{"compound": "hexagonal NaBaBi", "space_group": "P-62m", "method": "r2SCAN and r2SCAN+rVV10", "remark": "signs depend on the cell's orientation", "Pockels tensor component r11 [pm/V]": -3.41}
{"compound": "Ho2O2(SO4)", "space_group": "C2/c", "system": "at 600 K", "method": "r2SCAN", "κL,a [W/m-K]": 1.4, "LTC along the b-axis [W/m-K]": 2.9, "κph ∥ c [W/m-K]": 2.6}
{"compound": "tetragonal In2AsP", "space_group": "I-42d", "method": "r2SCAN+SOC", "remark": "The undoped crystal's own electrons and holes change the coefficient by 10 μV/K or more up to 10¹⁸ per cm³ at 600 K and up to 10¹⁹ at 900 K, and the second set's often at heavier doping and lower temperature too. Those values hang on the gap, and on giving electrons and holes the same relaxation time. r2SCAN usually makes a gap too narrow. HSE06 gives these bands a gap of 0.88 eV", "equilibrium electron-hole pair density of the undoped crystal at room temperature [cm^-3]": 4.5e+13, "equilibrium electron-hole pair density of the undoped crystal at 600 K [cm^-3]": 3.3e+16, "equilibrium electron-hole pair density of the undoped crystal at 900 K [cm^-3]": 4.1e+17}
{"compound": "monoclinic Ba3V4O13", "space_group": "C2/c", "system": "n-type conduction", "method": "HSE06+SOC", "remark": "The electrons are so heavy that they may hop rather than move in bands, which the calculation assumes", "maximum power factor per unit relaxation time (PF/τ) at room temperature [×10¹⁰ W/(m K² s)]": 1.9, "maximum power factor per unit relaxation time (PF/τ) at 600 K [×10¹⁰ W/(m K² s)]": 1.2, "maximum power factor per unit relaxation time (PF/τ) at 900 K [×10¹⁰ W/(m K² s)]": 0.96}